Compound & Space group & Method & Remark & Total-energy difference E − E(ordered I-42d) [meV atom⁻¹] \\
\hline
CuAsN2 & C2 & rev-vdW-DF2 & doubtful: it includes the strain energy of another functional's geometry & 98.44 \\
monoclinic CuGeP2 & Cm & SevenNet-0 (machine-learned potential) & - & 39.28 \\
orthorhombic Hf2Pt2GaBi & Pmn2_1 & HSE06 & doubtful: it includes the strain energy of another functional's geometry & 7.416 \\
orthorhombic ordered Cd0.5Zn0.5Te & Pmn2_1 & PBEsol & - & 4.356 \\
monoclinic Ga2SiSe & Cm & vdW-DF-cx & - & 49.75 \\
tetragonal ordered AlP0.5As0.5 & P-4m2 & optB86b-vdW & doubtful: it includes the strain energy of another functional's geometry & 4.104 \\
orthorhombic cadmium silicon arsenide & Pmn2_1 & LDA & doubtful: it includes the strain energy of another functional's geometry & 80.70 \\
orthorhombic copper aluminum ditelluride & Pmn2_1 & PBEsol & - & 59.51 \\
orthorhombic ordered In0.5Al0.5Bi & Amm2 & PBEsol & - & 7.405 \\
monoclinic copper gallium oxide & Pm & r2SCAN & doubtful: it includes the strain energy of another functional's geometry & 92.33 \\
orthorhombic cadmium germanium phosphide & Amm2 & r2SCAN-L & doubtful: it includes the strain energy of another functional's geometry & 127.1 \\
tetragonal silver aluminum sulfide & P-4m2 & PET-OMat-S (machine-learned potential) & - & 33.53 \\